{"formula": "clean Mo(110) surface", "case": "surface Mo atom (bonded to 10 Mo, and to F of the adsorbate; level with the adsorbate-free surface's top heavy atom; one of 3 alike) beside reacted CF2 (split into CF (on Mo) and F (on Mo)), adsorbed at a surface density of 0.89 × 10¹⁴ per cm²", "xc": "RPBE ΔSCF on r2SCAN+rVV10 geometries", "remark": "its lab check passed, but had no case like this; other products may be lower", "core-level Mo 3d5/2 binding energy (from the Fermi level, calibrated to one measured line) [eV]": 227.80, "core-level Mo 3d5/2 binding-energy shift (relative to the substrate's own line) [eV]": -0.09}